At the r2SCAN + one-dimensional multiphonon theory with HSE06 coupling level, the vacancy-niobium pair (V(O)–Nb(Hf)) in m-HfO2 (O site, CN = 4 (Hf), d_avg = 2.20 Å, M = 0 μB (q = +1), 1 μB (q = 0)) (remark: other routes probably dominate; such values missed their lab check badly, and real capture can be far faster) shows a direct non-radiative multiphonon capture cross-section for electrons at 300 K, defect initially in charge state +1 of 1.1e-14 cm².
According to HSE06 + one-dimensional multiphonon theory, Si on N's site in wurtzite GaN [P63mc] (net spin 2 μB at charge +1 and 1 μB at charge 0) (remark: one charge is never the lowest (negative U); the same atoms are lower as another defect; from an extrapolated curve; such values missed their lab check badly, and real capture can be far faster) has a hole-capture cross section of the 0 charge state at 300 K, direct multiphonon process of 5.9e-17 cm², a hole-capture cross section of the 0 charge state at 150 K, direct multiphonon process of 3.8e-17 cm², a hole-capture cross section of the 0 charge state at 450 K, direct multiphonon process of 1.1e-16 cm², a hole capture coefficient Cp at 300 K by direct multiphonon capture, initial charge state 0 of 5.9e-10 cm³/s and a thermal activation energy of σp near 300 K, hole capture by the defect in charge state 0 of 0.03 eV.
According to DD-r2SCAN + one-dimensional multiphonon theory with HSE06 coupling, the carbon vacancy (V(C)) in 4H-SiC (quasi-cubic (k) C site, total magnetic moment 1 μB for q = +1 and 0 μB for q = 0, metastable configuration for q = 0) (remark: a lower electronic state was found; such values missed their lab check badly, and real capture can be far faster) has a hole-capture cross section of the 0 charge state at 300 K, direct multiphonon process of 1.7e-19 cm².
According to HSE06 + one-dimensional multiphonon theory, the silicon vacancy (V(Si)) in β-Si3N4 [P6_3/m, #176] (total magnetic moment 0 μB for q = -2 and 1 μB for q = -3) (remark: a lower electronic state was found; one vibration describes it poorly; the repulsion is overstated; such values missed their lab check badly, and real capture can be far faster) has a direct non-radiative multiphonon capture cross-section for electrons at 300 K, defect initially in charge state -2 of 1.7e-20 cm², a direct non-radiative multiphonon capture cross-section for electrons at 150 K, defect initially in charge state -2 of 5.2e-22 cm², a direct non-radiative multiphonon capture cross-section for electrons at 450 K, defect initially in charge state -2 of 9e-20 cm², a Cn (300 K, direct multiphonon capture, defect charge q = -2 before capture) of 2.4e-13 cm³/s and an apparent activation energy for thermally activated electron capture, from σn(T) near 300 K, capture at charge -2 of 0.11 eV.